Simulation summary

compound & space group & case & method & V/N [Å³/atom] \\
\hline
Mg$_{2}$Cd$_{5}$Te$_{7}$ & Imm2 & - & DFT-r2SCAN & 34.8 \\
Pd$_{3}$Cu$_{2}$Ag & P-3m1 & - & MS-B86bl & 14.2 \\
Mg7Se3Te4 & R3m & - & PET-MAD-S 1.6 (machine-learned potential) & 30.4 \\
Pb$_{6}$CdSe$_{7}$ & I4/mmm & -1% equibiaxial strain in (110) & MACE-MPA-0 (machine-learned potential) & 28.9 \\
ZnAl$_{4}$Sb$_{4}$S & R3m & - & DFT-r2SCAN & 27.7 \\
KNa$_{2}$AsS$_{4}$ & I-42m & - & PET-MAD-S 1.6 (machine-learned potential) & 25.9 \\
CaAuSi$_{3}$ & I4mm & - & DFT-PBEsol & 18.2 \\
ZrCuIn & P6$_{3}$mc & - & DFT (LDA) & 17.9 \\